AlCoFe$_4$ (101) surface in P4/mmm, 10.7 Å film; HSE06 hybrid DFT (remark: doubtful: it includes the strain energy of another functional's geometry); surface energy 1.99 J/m²
SnZnSc$_2$N$_4$ in Pm, V$_{\mathrm{N}}^{×}$ (next to 3 Sc and 1 Sn), 32-atom cell; HSE06 hybrid DFT; computed widest gap near the Fermi level 1.279 eV; computed gap between filled and empty levels 0.715 eV; net spin moment of the cell 1 μB; largest spin moment on one atom 0.067 μB
KMnF3, (100) film, about 9 Å thick, with Br for the outermost F; DFT-LDA; largest spin moment on one atom 4.576 μB
PtNiCo$_8$Pd$_2$Cu$_4$ in I4/mmm; EAM (force field) (remark: doubtful: it relaxed to a cell whose proportions differ from the given one's by over 8%); volume 11.9 Å³ per atom
SrSn2Te3 in P-3m1, (11-20) surface, 6.8 Å film; HISS; ionization potential 4.38 eV
CoFe$_5$ in P-3m1, Zn$_{\mathrm{Co}}$, 12.5% Zn; r2SCAN meta-GGA; density of states within about 0.4 eV of the Fermi level 0.994 states/eV per atom; spin polarisation near the Fermi level -73.37 %; net spin moment of the cell 123.8 μB; largest spin moment on one atom 2.892 μB
SnAu$_3$Ag (010) surface in C2/c, 14.8 Å film; DFT (PBEsol); work function 4.96 eV
In$_2$Pd in I4/mcm, V$_{\mathrm{In}}^{×}$, 24-atom cell, In-rich; r2SCAN+SOC (remark: doubtful: it includes the strain energy of another functional's geometry); defect formation energy 1.09 eV
HgTl$_2$CaF$_6$ in P1, V$_{\mathrm{F}}^{×}$ (site 5 of 6), 30-atom cell; HSE06 hybrid DFT; mean outward shift of the defect site's first shell of neighbours -0.082 Å; largest shift of a host atom 0.599 Å
TaCoNiSi3 in R3m; r2SCAN meta-GGA; volume 13.9 Å³ per atom
Al$_5$PtRh$_4$ (110) surface in P4/mmm, 8.3 Å film; HSE06 hybrid DFT; density of states within about 0.2 eV of the Fermi level 0.284 states/eV per atom
BaSeAsPO$_8$ in Cm; SG4; volume 14.5 Å³ per atom
BiIn$_5$ in R32, In$_{\mathrm{Bi}}^{×}$, 24-atom cell; DFT (PBEsol); mean outward shift of the defect site's first shell of neighbours -0.032 Å; largest shift of a host atom 0.058 Å
hexagonal delafossite CuScO$_2$, Sr$_{\mathrm{Sc}}$, 1 in 8; DFT (PBEsol); net spin moment of the cell 0.998 μB; largest spin moment on one atom 0.104 μB
PbMgSSe in P-6m2, S$_{\mathrm{Se}}^{×}$, 32-atom cell; r2SCAN0; computed widest gap near the Fermi level 1.995 eV; computed gap between filled and empty levels 1.995 eV
SnAlBaH (11-20) surface in P3m1, 6.9 Å film; PET-OMat-S (machine-learned potential); surface energy 0.67 J/m²